PBEsol predicts that NiIrSi (P63/mmc) has a ΔE_f of -0.52 eV/atom.
WC gives Sc2AlY3N6 (P2/m) (remark: doubtful: it includes the strain energy of another functional's geometry) a ΔE_f of -1.74 eV/atom.
WC predicts that VHfS4 (Cmmm) (remark: doubtful: it includes the strain energy of another functional's geometry) has a ΔE_f of -1.14 eV/atom.
SevenNet-0 (machine-learned potential) predicts that BaKI2Br (P4/mmm) has a ΔE_f of -1.79 eV/atom.
revPBE predicts that PbSnSSe (R3m) (remark: doubtful: it includes the strain energy of another functional's geometry) has a ΔE_f of -0.50 eV/atom.
PBE gives TiHfSnSrO6 (F-43m) a ΔE_f of -2.77 eV/atom.
MACE-MPA-0 (machine-learned potential) predicts that ScLa3O6 (R3) has a ΔE_f of -3.52 eV/atom.
r2SCAN predicts that ordered ZnSe0.25Te0.75 (P-4m2) has a ΔE_f of -0.62 eV/atom.
r2SCAN gives GaCu2N2I (I-4m2) (remark: doubtful: it includes the strain energy of another functional's geometry) a ΔE_f of 0.30 eV/atom.
PBE predicts that ordered MgMnAs0.5P0.5 (Pnma) has a ΔE_f of -0.41 eV/atom.
PBEsol gives Zr2HfN3 (P2/m) (remark: doubtful: it includes the strain energy of another functional's geometry) a ΔE_f of -1.97 eV/atom.
MACE-MPA-0 (machine-learned potential) predicts that Zr4C3 (R-3m) has a ΔE_f of -0.80 eV/atom.
LDA gives ordered W0.25Mo0.75O3 (Pm) (remark: doubtful: it includes the strain energy of another functional's geometry) a ΔE_f of -2.29 eV/atom.
PET-OMat-S (machine-learned potential) gives Fe2PtNi (I4/mmm) a ΔE_f of -0.16 eV/atom.
PBE predicts that InCo2Sc6 (Immm) has a ΔE_f of -0.33 eV/atom.
PW91 predicts that NaSbTe2 (R-3m) (remark: doubtful: it includes the strain energy of another functional's geometry) has a ΔE_f of -0.45 eV/atom.